Computed values

Au5Zn4Al in P4/mmm, (110) surface, 6.7 Å film by HISS -> calculated band gap 0.00 eV